DFT results

tetragonal GaZn3Ba in I4mm, (1 0 0)-oriented surface, 6.7 Å slab by HSE12s (remark: doubtful: it includes the strain energy of another functional's geometry) -> surface formation energy 0.7 J/m2
tetragonal In2Hg2Sr in I4/mmm, (1 0 0)-oriented surface, 9.1 Å slab by PET-OMat-S (machine-learned potential) -> surface formation energy 0.5 J/m2
hexagonal Ni5Si in P-62m, (10-10)-oriented surface, 3.7 Å slab by PBEsol -> surface formation energy 2.7 J/m2
hexagonal Zr3Y in P63/mmc, (0001)-oriented surface, 10.4 Å slab by PBEsol -> surface formation energy 1.5 J/m2
hexagonal close-packed Ni, (11-20)-oriented surface, 3.7 Å slab by LDA (remark: doubtful: it includes the strain energy of another functional's geometry) -> surface formation energy 2.9 J/m2; vs experimental value: Ni (Fm-3m): mean surface energy = 1.86 J/m² (in ultra high vacuum or helium)
tetragonal YGeS in I4/mmm, (1 0 0)-oriented surface, 7.5 Å slab by LDA (remark: doubtful: it includes the strain energy of another functional's geometry) -> surface formation energy 1.2 J/m2
MgCdSSe in Pmn21, (100) surface, 8.3 Å film by BLYP (remark: doubtful: it includes the strain energy of another functional's geometry) -> surface formation energy 0.3 J/m2
tetragonal VTi2Ge2 in P4/mbm, (1 0 1)-oriented surface, 6.2 Å slab by rev-vdW-DF2 (remark: doubtful: it includes the strain energy of another functional's geometry) -> surface formation energy 2.2 J/m2
tetragonal AgPd4Ca5 in P4/mmm, (1 1 0)-oriented surface, 9.9 Å slab by PBEsol -> surface formation energy 0.8 J/m2
orthorhombic MnSbSe2Br in Pnma, (0 1 0)-oriented surface, 7.9 Å slab by r2SCAN (remark: not the ground state) -> surface formation energy 0.3 J/m2
monoclinic Nb2TaHf3C6 in C2/m, (0 1 0)-oriented surface, 4.8 Å slab by rev-vdW-DF2 (remark: doubtful: it includes the strain energy of another functional's geometry) -> surface formation energy 3.8 J/m2
hexagonal Zn6Cu6Mg in P6/mmm, (10-11)-oriented surface, 7.6 Å slab by r2SCAN -> surface formation energy 1.4 J/m2
hexagonal InPdPtLa in P-6m2, (11-20)-oriented surface, 9.2 Å slab by HSE06 (remark: doubtful: it includes the strain energy of another functional's geometry) -> surface formation energy 1.1 J/m2
tetragonal Cd2GeSe4 in I-42m, (1 0 1)-oriented surface, 10.5 Å slab by PET-MAD-S 1.6 (machine-learned potential) -> surface formation energy 0.3 J/m2
tetragonal AlZnCuPd in P4mm, (1 1 0)-oriented surface, 10.7 Å slab by r2SCAN -> surface formation energy 1.3 J/m2
rhombohedral CuRbCs4Sb2 in R-3m, (10-10)-oriented surface, 9.1 Å slab by HSE06 (remark: doubtful: it includes the strain energy of another functional's geometry) -> surface formation energy 0.2 J/m2
orthorhombic ZnNi2Y in Pmma, (0 0 1)-oriented surface, 19.6 Å slab by SG4 (remark: doubtful: it includes the strain energy of another functional's geometry) -> surface formation energy 1.1 J/m2
tetragonal RuHfPb2O6 in I4/m, (1 0 0)-oriented surface, 11.3 Å slab by MACE-MPA-0 (machine-learned potential) -> surface formation energy 0.9 J/m2
cubic Fe2TiSi in Fm-3m, (1 1 0)-oriented surface, 4.0 Å slab by r2SCAN+rVV10 (remark: doubtful) -> surface formation energy 2.7 J/m2
trigonal Bi2Hg in P-3m1, (10-10)-oriented surface, 3.9 Å slab by rVV10 (remark: doubtful: it includes the strain energy of another functional's geometry) -> surface formation energy 0.5 J/m2
cherepanovite (RhAs), (1 0 0)-oriented surface, 11.2 Å slab by WC (remark: doubtful: it includes the strain energy of another functional's geometry) -> surface formation energy 1.9 J/m2
hexagonal YFrO2 in P63/mmc, (11-20)-oriented surface, 7.1 Å slab by PET-MAD-S 1.6 (machine-learned potential) -> surface formation energy 0.5 J/m2
TaWN2 in Cmc21, (010) surface, 8.7 Å film by r2SCAN+D3(BJ) -> surface formation energy 2.9 J/m2
VSnO2 in R-3m, (11-20) surface, 9.1 Å film by PBEsol (remark: doubtful) -> surface formation energy 0.5 J/m2